Computed values

[B2GP-PLYP-D3(BJ)//ωB97X-D3(BJ)] gas-phase dissociative electron attachment e⁻ + Zr(NH2)2(NMe2) → Zr(NH2)2⁻ + NMe2 (remark: not checked against measurements; spin-contaminated): thermochemical threshold energy at 0 K = 3.64 eV
[RPBE//rev-vdW-DF2] reaction Ta(N(CH3)2)3(NH2)* → Ta(N(CH3)2)2(NH2)* + N(CH3)2* on N-terminated ε-TaN(10-11): activation barrier from the adsorbed reactant = 0.38 eV
[rev-vdW-DF2] Ti(NH3)Br4 adsorbed on N/Ti-terminated TiN(100) (remark: this method missed its lab check): formation energy (against Ti(s), HBr(g), NH3(g) and H2(g)) = -9.56 eV
[HSE06//r2SCAN+rVV10] HBr-adsorbed Si(100) (θ = 6.8 HBr/nm², clean starting surface: p(2×2), buckled dimers), cell area 1.18 nm² (remark: a rebuilt layer, which a real surface needn't reach; r2SCAN+rVV10 missed its lab check on level shifts): highest occupied level of the slab (relative to vacuum) = -6.33 eV, lowest unoccupied level of the slab (relative to vacuum) = -4.31 eV
[r2SCAN meta-GGA] Si2N2O on Si(001), Si dangling bond (backed by three Si, a centre of the Pb family) near the interface, 0.8 Å into the Si from interface 1, total charge 0, reaction: Si• + H2 → Si-H + H (remark: one path at one site in one model; the released atom ends up bonded, not free; an end point may not be fully relaxed; the products have a lower arrangement; the same calculation in HSE06 missed its lab check): energy of the final state relative to the neutral dangling bond alone and H2 in the gas = 0.63 eV
[r2SCAN meta-GGA] Zn/Sn co-substituted wurtzite AlN with cation-site fractions of 25% Zn and 25% Sn, stress-free, Al24Zn12Sn12N48 SQS supercell, one configuration, monodomain (remark: the same calculation in r2SCAN+rVV10 missed its lab check): piezoelectric constant d33 = 5.6 pm/V, piezoelectric constant d31 = -2.5 pm/V, piezoelectric constant d15 = -4.4 pm/V, piezoelectric constant d33,f of a clamped film (along c) = 4.08 pm/V
[scalar-relativistic LDA] sulfur–chromium neutral-atom pair in isolation, lowest potential curve found, separated-atom asymptote set to zero (remark: not checked against measurements): interaction energy (1.8 Å apart) = -3.717 eV, interaction energy (2 Å apart) = -4.411 eV
[BEEF-vdW on rev-vdW-DF2 geometries] hydroxylated α-quartz SiO2(0001) (9.7 geminal silanols/nm²), ordered monolayer of the aminosilane C16H21NSi (O-H* + R-SiMe2(NMe2) → O-SiMe2R* + HNMe2, R = biphenyl-4-yl), 1.95 molecules/nm², 2 per cell (remark: this kind of calculation missed its lab check; such changes were mostly too negative): change in work function on coating (the step in the vacuum level, with no band bending) = -0.78 eV
[rev-vdW-DF2] the reaction AlH(EtCp)* → Al(EtCp)* + H* on Al/Ir-terminated IrAl(110) (remark: this method missed its lab check; DFT didn't follow the whole path): activation barrier from the adsorbed reactant = 0.65 eV
[binary-encounter-Bethe (BEB) theory on Hartree-Fock orbitals with an ωB97M-V threshold] gaseous Ru(EtCp)2, name: bis(ethylcyclopentadienyl)ruthenium (remark: not checked against measurements; Hartree-Fock's electronic state may differ from DFT's): electron-impact ionization rate coefficient (Maxwellian electrons, kT = 2 eV) = 1.8e-15 m³/s, electron-impact ionization rate coefficient (Maxwellian electrons, kT = 3 eV) = 1.1e-14 m³/s, electron-impact ionization rate coefficient (Maxwellian electrons, kT = 5 eV) = 5.8e-14 m³/s, electron-impact ionization rate coefficient (Maxwellian electrons, kT = 10 eV) = 2.7e-13 m³/s
[HSE06 on r2SCAN geometries] In2O3 with an amorphous structure, O atom (bonded to 3 In at 2.05 to 2.19 Å), pristine, quenched model 2 (remark: such values missed their lab check; a learned potential made the glass): quadrupole coupling C_Q of ¹⁷O = 3.24 MHz
[r2SCAN+rVV10] Ruddlesden-Popper-type Sr3Ti2O7, cell and ions fully relaxed at 0 GPa, I4/mmm, Ruddlesden-Popper prototype axes ordered a ≤ b (remark: not checked against measurements): mean bond angle at the anions that join octahedra = 178.6 degrees